| crystal | system | functional | remark | lower bound on log10(r_uptake on Ru(0001) / r_uptake on SiO₂) at 150 °C | upper limit of the common logarithm of the uptake rate on Ru(0001) divided by that on SiO₂, 150 °C |
|---|---|---|---|---|---|
| bare Ru(0001) as against amorphous SiO₂ with 4.1 × 10¹⁴ OH/cm² | initial uptake of (2,4-dimethylpentadienyl)(ethylcyclopentadienyl)ruthenium after the inhibitor trimethoxy(propyl)silane (100 Pa; a layer with a one-molecule gap in each cell wherever it stays), at 10 Pa precursor | transition-state theory on r²SCAN+rVV10 (no better than guessing on published processes) | this method missed its lab check on sticking probabilities; first steps on ideal surfaces, not a film's selectivity; one patch of a glass that a learned potential made; the limits are for a further step that takes 1 s or no time; the slab has a lower form; this approach missed its lab check on selectivity; uptake on SiO2 is rough | 0.0 | 7.8 |